α-cristobalite SiO2(101) with 4.9 single silanols per nm², band of the O-H stretch of weakly hydrogen-bonded OH bonded to Si (the lower in wavenumber of 2 such; 3 modes per cell) at the reacting site before the step O-H* + Si(nPr)(OMe)3 → O-Si(OMe)3* + C3H8, 1.6 nm² cell; rev-vdW-DF2 (remark: such values missed their lab check in r2SCAN+rVV10); intensity-weighted band centre (harmonic): 3539 cm-1